Simulation summary

| formula | symmetry | system | theory | remark | result |
|---|---|---|---|---|---|
| zinc-blende ZnSe | F-43m, cubic | Fe(i), q = +1, S = 3/2, without phonon–carrier scattering, n_def = 1×10²⁰ cm⁻³ | HSE06 (partly with r²SCAN force constants) + T-matrix and Boltzmann transport | the same calculation in r2SCAN missed its lab check on dopants that give free carriers; the defect's scattering is probably a little low; leaves out scattering by the defect's spin or reorientation | average inverse phonon lifetime due to defects at 0.5 THz 0.056 ns⁻¹; average inverse phonon lifetime due to defects at 1 THz 1.6 ns⁻¹; average inverse phonon lifetime due to defects at 1.5 THz 22 ns⁻¹; average inverse phonon lifetime due to defects at 2 THz 44 ns⁻¹; average inverse phonon lifetime due to defects at 3 THz 44 ns⁻¹ |
| wurtzite zinc monoxide | - | Na(i), charge state +1, free-carrier scattering neglected, defect concentration 1 × 10²⁰ cm⁻³ | PBEsol (partly with r²SCAN force constants) + T-matrix and Boltzmann transport | the same calculation in r2SCAN missed its lab check on dopants that give free carriers; the defect's scattering is probably a little low | average inverse phonon lifetime due to defects at 1.5 THz 3.0 ns⁻¹; average inverse phonon lifetime due to defects at 2 THz 14 ns⁻¹; average inverse phonon lifetime due to defects at 3 THz 61 ns⁻¹; average inverse phonon lifetime due to defects at 4 THz 85 ns⁻¹ |